Computed values

Within PBEsol on HSE06 geometries, a defect pair of a substitutional N impurity at the O site and a substitutional Mg impurity at the Zr site (N(O)–Mg(Zr)) in baddeleyite (zirconia) (charge 0, spin 1/2, on the O site with 3 Zr at a mean 2.09 Å, about C1 symmetry, nucleus: Zr with 7 O at 2.06 to 2.28 Å, 3.02 Å from the atom with the most spin) (remark: the isotropic part is numerically unsure by about 3 MHz; the isotropic part lacks core polarization) is found to have an isotropic hyperfine parameter a for zirconium-91 of -15.1 MHz.